{"compound": "ZrTi2O6", "space_group": "Imma, no. 74", "method": "r2SCAN meta-GGA", "electronic permittivity": 5.91, "lowest optical vibration [cm⁻¹]": -36, "highest vibration at Γ, with the longitudinal shift [cm⁻¹]": 821, "largest principal refractive index": 2.55, "largest principal Born charge of Zr [e]": 6.92}
{"compound": "Mo2Ir2C", "space_group": "R-3m", "method": "r2SCAN meta-GGA", "energy of formation [eV/atom]": -0.12}
{"compound": "CdTiO3", "space_group": "R3c, no. 161", "method": "r2SCAN meta-GGA", "bulk modulus [GPa]": 150, "experimental value": "CdTiO3 (phase not stated): bulk modulus = 214 GPa"}
{"compound": "Li4TiCuP3", "space_group": "Imm2, no. 44", "method": "an independent-particle absorption spectrum (r²SCAN+rVV10, shifted to HSE06's gap)", "electronic permittivity by independent particles": 9.15, "long-wave birefringence by independent particles": 0.111, "long-wave refractive index by independent particles": 3.03, "spread of the onset of absorption between polarisations [eV]": 0.07, "calculated height of the onset of absorption above the band gap [eV]": 0.43}